{"formula": "TaW2Mo2", "sg": "R-3m", "case": "(0001) surface, t_film = 9.1 Å", "xc": "r2SCAN+SOC", "specific surface energy [J m⁻²]": 3.25}
{"formula": "SrCuBi", "sg": "P-6m2", "case": "(11-20) surface, 4.5 Å film", "xc": "DFT (PBEsol)", "specific surface energy [J m⁻²]": 0.72}
{"formula": "Sc5Ir4Ga", "sg": "P4/mmm", "case": "(110) surface, t_film = 4.5 Å", "xc": "PET-OMAD-S (machine-learned potential)", "specific surface energy [J m⁻²]": 1.62}
{"formula": "Ag2GeS2Se", "sg": "Cmc21", "case": "(110) surface, t_film = 18.0 Å", "xc": "PET-OMat-S (machine-learned potential)", "specific surface energy [J m⁻²]": 0.21}
{"formula": "BaSrZnAl", "sg": "R3m", "case": "(11-20) surface, t_film = 6.7 Å", "xc": "DFT (PBEsol)", "specific surface energy [J m⁻²]": 0.61}
{"formula": "Ti2Co3Ge", "sg": "P63/mmc", "case": "(10-10) surface, t_film = 8.3 Å", "xc": "DFT (PBEsol)", "specific surface energy [J m⁻²]": 2.85}
{"formula": "ZrS2", "sg": "P21/m", "case": "(100) surface, t_film = 19.2 Å", "xc": "DFT-LDA", "remark": "doubtful: it includes the strain energy of another functional's geometry", "specific surface energy [J m⁻²]": 0.41}
{"formula": "Hf5Pd3", "sg": "P4/mmm", "case": "(110) surface, t_film = 9.1 Å", "xc": "DFT (PBEsol)", "specific surface energy [J m⁻²]": 1.91}
{"formula": "InAlSe2", "sg": "P-1", "case": "(100) surface, t_film = 9.9 Å", "xc": "PET-MAD-S 1.6 (machine-learned potential)", "specific surface energy [J m⁻²]": 0.44}
{"formula": "YZr2Ga", "sg": "Cmcm", "case": "(110) surface, 12.5 Å film", "xc": "HSE12s", "remark": "doubtful: it includes the strain energy of another functional's geometry", "specific surface energy [J m⁻²]": 1.58}
{"formula": "Nb2IrPdSi2", "sg": "Pmc21", "case": "(010) surface, t_film = 22.0 Å", "xc": "DFT (PBEsol)", "specific surface energy [J m⁻²]": 2.96}
{"formula": "RuWO5", "sg": "Pmma", "case": "(100) surface, t_film = 9.6 Å", "xc": "HSE03", "remark": "doubtful: it includes the strain energy of another functional's geometry", "specific surface energy [J m⁻²]": 0.94}
{"formula": "CaY8", "sg": "I4/mmm", "case": "(110) surface, 7.5 Å film", "xc": "DFT (PBEsol)", "specific surface energy [J m⁻²]": 1.16}
{"formula": "Nb6VPt", "sg": "I4/mmm", "case": "(100) surface, t_film = 11.4 Å", "xc": "hybrid DFT (HSE06)", "remark": "doubtful: it includes the strain energy of another functional's geometry", "specific surface energy [J m⁻²]": 2.42}
{"formula": "Na3SmBr6", "sg": "R-3", "case": "(11-20) surface, t_film = 3.7 Å", "xc": "DFT (PBEsol)", "specific surface energy [J m⁻²]": 0.16}
{"formula": "Fr2Na3Br5", "sg": "C2/m", "case": "(010) surface, t_film = 9.3 Å", "xc": "hybrid DFT (HSE06)", "specific surface energy [J m⁻²]": 0.18}
{"formula": "Ti6CN2", "sg": "P42/mnm", "case": "(001) surface, t_film = 4.6 Å", "xc": "DFT (r2SCAN)", "specific surface energy [J m⁻²]": 2.83}
{"formula": "BaCu2P4", "sg": "Fddd", "case": "(010) surface, 5.0 Å film", "xc": "r2SCAN+SOC", "remark": "doubtful: it includes the strain energy of another functional's geometry", "specific surface energy [J m⁻²]": 0.71}
{"formula": "Pb3S2Te", "sg": "C2/c", "case": "(010) surface, t_film = 6.5 Å", "xc": "LAK", "remark": "doubtful: it includes the strain energy of another functional's geometry", "specific surface energy [J m⁻²]": 0.46}
{"formula": "La2H5", "sg": "I41/amd", "case": "(110) surface, 5.8 Å film", "xc": "PET-OMat-S (machine-learned potential)", "specific surface energy [J m⁻²]": 0.74}
{"formula": "Sr2InAs2", "sg": "Cmc21", "case": "(100) surface, t_film = 6.5 Å", "xc": "DFT (r2SCAN)", "remark": "doubtful: it includes the strain energy of another functional's geometry", "specific surface energy [J m⁻²]": 0.61}
{"formula": "Nb3VGa2C2", "sg": "P3m1", "case": "(11-20) surface, t_film = 4.6 Å", "xc": "DFT (r2SCAN)", "specific surface energy [J m⁻²]": 2.44}
{"formula": "RbAuSeS2", "sg": "C2/c", "case": "(110) surface, t_film = 10.9 Å", "xc": "MS0", "remark": "doubtful: it includes the strain energy of another functional's geometry", "specific surface energy [J m⁻²]": 0.12}
{"formula": "FeBi2HfO6", "sg": "P21/c", "case": "(010) surface, t_film = 9.0 Å", "xc": "AM05", "remark": "doubtful: it includes the strain energy of another functional's geometry", "specific surface energy [J m⁻²]": 0.82}